At the r2SCAN on HSE06 geometries level, C substituting for O paired with F substituting for O in bixbyite diindium trioxide (charge 0, spin 1/2, about C1 symmetry, nucleus: In with 1 C at 2.11 Å and 4 O at 2.14 to 2.28 Å, 2.11 Å from the atom with the most spin) (remark: this charge is never the stable one; the isotropic part lacks core polarization) shows a ¹¹⁵In isotropic hyperfine constant of -236 MHz and an axial hyperfine parameter b for indium-115 (with A∥ = a + 2b) of 9.77 MHz.